Computed values

## Zr4NbAu3 (P4/mmm), Au-site Pd (8-fold site), 1 in 12
r²SCAN+D3(BJ)+SOC results
remark: doubtful: it includes the strain energy of another functional's geometry
energy of substitution: -0.03 eV

## GaAlPSb (P-4m2), Si substituting for P (next to 4 Al), 1 in 8
r2SCAN results
energy of substitution: 2.02 eV

## Au2Zn2In (I4/mmm), In-site Sn, 1 in 5
HSE06 results
energy of substitution: 0.14 eV

## Cd2In3AlO8 (R-3m), In-site Ge, 1 in 6
LDA results
remark: doubtful: it includes the strain energy of another functional's geometry
energy of substitution: 0.23 eV

## δ-Pd2Al3 (P-3m1), Al-site vanadium (6-fold site), 1 in 18
PBEsol results
energy of substitution: 2.39 eV

## MoNiAs (P-62m), Pb substituting for As (3-fold site), 1 in 9
r2SCAN results
energy of substitution: 2.90 eV

## Ti4N3 (Cmmm), Ti-site W (5-fold site), 1 in 16
HSE06 results
energy of substitution: 3.11 eV

## AuCuSn2 (P3m1), Sn-site In (site 4 of 8), 1 in 24
optB88-vdW results
remark: doubtful: it includes the strain energy of another functional's geometry
energy of substitution: -0.28 eV